According to RPBE//r²SCAN+rVV10, the reaction Zr* + 4 F* + 3 Hhfac(g) → ZrF(hfac)3(g) + 3 HF(g) at the added Zr atom (originally bonded to 6 F) on β-ZrF<sub>4</sub>(100) carrying one extra ZrF<sub>4</sub> formula unit (periodic surface cell, 1.54 nm² in area) (remark: r2SCAN+rVV10 missed its lab check on which materials etch) has a ΔE<sub>rxn</sub> per atom removed (overall reaction) of 0.68 eV. At the rev-vdW-DF2//r²SCAN+rVV10 level, the reaction Al* + 3 F* + 2 HBr(g) → Al vacancy + AlFBr2(g) + 2 HF(g) at a top Al atom (originally bonded to 3 F and 3 O) on surface-fluorinated α-Al<sub>2</sub>O<sub>3</sub>(0001), 10.2 F nm⁻² (reconstructed surface, 1.37 nm² cell) (remark: r2SCAN+rVV10 missed its lab check on which materials etch; the starting site has a lower form; the surface has many rebuilt forms, and lower ones may exist) shows a ΔE<sub>rxn</sub> per atom removed (overall reaction) of 4.52 eV. At the ωB97M-V//r²SCAN+rVV10 level, the reaction Zn* + 2 F* + THF(g) → Zn vacancy + ZnF2(THF)(g) at a top Zn atom (originally bonded to 4 F and 1 O) on (10-10) surface of fluorinated wurtzite-type ZnO, 11.9 F atoms/nm² (periodic surface cell, 1.34 nm² in area) (remark: not checked against measurements; the surface is metastable, as it has a lower form) shows a ΔE<sub>rxn</sub> per atom removed (overall reaction) of 1.82 eV. At the HSE06-D3(BJ)//r²SCAN+rVV10 level, the reaction Ga* + 3 F* + 2 Hdmae(g) → Ga vacancy + GaF(dmae)2(g) + 2 HF(g) (dmae = 2-dimethylaminoethoxide) at a top Ga atom (originally bonded to 3 F and 2 O) on β-Ga<sub>2</sub>O<sub>3</sub>(010) slab with a fluorinated surface holding 11.6 F per nm² (periodic surface cell, 1.37 nm² in area) (remark: r2SCAN+rVV10 missed its lab check on which materials etch; the surface is metastable, as it has a lower form) shows a ΔE<sub>rxn</sub> per atom removed (overall reaction) of 3.07 eV. According to RPBE//r²SCAN+rVV10, the etch reaction AlF3(s) + 2 NH3(g) → AlF(NH2)2(g) + 2 HF(g) of bulk AlF3 [R-3c] (remark: only r2SCAN+rVV10 has a lab check's verdict) has a ΔE<sub>rxn</sub> per atom removed (overall reaction) of 3.68 eV. At the HSE06-D3(BJ)//r²SCAN+rVV10 level, the reaction In* + 3 F* + 3 SiCl4(g) → In vacancy + InCl3(g) + 3 SiFCl3(g) at a top In atom (originally bonded to 6 F) on InF<sub>3</sub>(01-12) surface (periodic surface cell, 1.17 nm² in area) (remark: r2SCAN+rVV10 missed its lab check on which materials etch) shows a ΔE<sub>rxn</sub> per atom removed (overall reaction) of 1.46 eV. At the rev-vdW-DF2//r²SCAN+rVV10 level, the reaction Zr* + 4 F* + HCl(g) → Zr vacancy + ZrF3Cl(g) + HF(g) at a top Zr atom (originally bonded to 6 F) on ZrF<sub>4</sub> in the amorphous phase (periodic surface cell, 1.39 nm² in area) (remark: r2SCAN+rVV10 missed its lab check on which materials etch; one site of one small amorphous model) shows a ΔE<sub>rxn</sub> per atom removed (overall reaction) of 2.62 eV. According to HSE06-D3(BJ)//r²SCAN+rVV10, the etch reaction YF3(s) + 2 HNMe2(g) → YF(NMe2)2(g) + 2 HF(g) of bulk YF3 [Pnma] (remark: only r2SCAN+rVV10 has a lab check's verdict) has a ΔE<sub>rxn</sub> per atom removed (overall reaction) of 7.22 eV.